- orthorhombic LaY2OsSi2 (Pnma): r2SCAN theoretical density 6.56 g/cc, energy relative to competing phases 88 meV per atom, cohesive energy 5.59 eV atom⁻¹, N(E_F) 0.61 per eV per atom
- rutile-type zirconium dioxide: a calculation of effective masses (r2SCAN on HSE06's structure, without spin-orbit coupling) electron density-of-states effective mass 3.46 m0, hole DOS mass 1.95 m0, mean hole effective mass m_h* 1.94 m0, minimum CB to CB+1 separation ΔE_min around the CBM 0.00 eV, smallest principal value of the conduction-band effective mass tensor 0.98 m0, heaviest principal electron mass 1.00 m0
- monoclinic Tb5SnTe5 (Cm), element: Te: r2SCAN+rVV10, harmonic one-dimensional root-mean-square displacement of tellurium at 298 K from dispersion-corrected r2SCAN 0.0953 Å
- Sc2AlTi2N3 (P63/mmc), double counting: following, bands: r2scan, kelvin: 600, wavelength: 633: r2SCAN+DMFT at 600 K with no U on the anions paramagnetic gap from the DMFT optics calculation 0.0 eV, R(633 nm) from DMFT 48 %, α(633 nm) from DMFT 51.0 per μm, conductivity spectral weight from 0 to 0.5 eV in DMFT, normalised to its band-theory value 98 %, DMFT solar absorptance of a flat metal surface 51 %, light transmittance τ_v (10 nm film, DMFT) 30.4 %
- LiNbO3-type ZnSnO3 (R3c), (10-17) surface: r2SCAN surface formation energy 1.6 J m⁻²
- orthorhombic CuMgInTe3 (C222_1), temperature: 600, bands: hse06, carriers: holes, doping: 19: r2SCAN's bands fitted to HSE06's (with spin-orbit coupling) band-gap energy of the bands employed, from HSE06 with spin-orbit coupling (SOC) 1.23 eV
- tetragonal Hf2CuGe2 (P4/mbm), (221) surface: r2SCAN work function 4.3 eV
- orthorhombic Mg2CdZn2Se5 (Imm2): AMSET without the carriers' screening of phonons (r2SCAN's bands fitted to HSE06's, with spin-orbit coupling) relative contribution of polar optical phonons to electron scattering in the pure crystal at 900 K 96 %, AMSET n-type PF_best/PF_worst at 900 K and the optimal doping for the best axis 1.1, AMSET power factor at 900 K and optimal electron doping along the most favourable axis 4.6 μW/(cm K²), electrical conductivity at an electron concentration of 10¹⁹ cm⁻³ and 900 K (AMSET) 75 S/cm, AMSET-calculated mobility at 900 K for an electron concentration of 10¹⁹ cm⁻³ 47 cm² V⁻¹ s⁻¹
- orthorhombic HfTiN (Cmmm): r2SCAN minimum over directions of the r2SCAN phonon-limited resistivity ρ at 300 K 16.83 μΩ cm, r2SCAN electrical resistivity anisotropy ratio (max/min) 3.16, phonon-limited resistivity at 77 K from the Ziman formula (r2SCAN) 3.12 μΩ cm, temperature coefficient of the phonon-limited resistivity at 300 K in r2SCAN 0.422 % per K, r2SCAN Drude scattering time τ at 300 K 10.9 fs, intraband plasma energy at the r2SCAN level 3.81 eV
- rhombohedral InGeTe (R-3m): HSE06 cell volume per atom 33 A^3/atom
- tetragonal Sr2CuFeO3S (P4/nmm): r2SCAN theoretical minimum direct band gap 0.99 eV, theoretical energy gap including spin-orbit interaction 0.97 eV
- orthorhombic BaY2ZnO5 (Pnma): HSE06 theoretical band gap 4.8 eV
- orthorhombic CsErCdTe3 (Cmcm): r2SCAN (remark: 4f moments left out) net spin moment 0.0 μB/atom
- orthorhombic Mg3HgO4 (Pmn2_1): HSE06 theoretical band gap 2.6 eV
- MnAl4 (I4/m): r2SCAN maximum atomic magnetic moment μ_max 3.14 μB, μ_0M 0.00 T, abs((N_↑ − N_↓)/(N_↑ + N_↓)) at E_F 0.00 %, magnetic energy difference ΔE = E_other − E_FM (lowest-energy other order) -152 meV per magnetic atom
- zinc-blende GaN (F-43m): HSE06 theoretical minimum direct band gap 3.00 eV, theoretical energy gap including spin-orbit interaction 3.00 eV; vs experiment: band gap = 3.3 eV (cubic), band gap = 3.3 eV (zincblende, direct)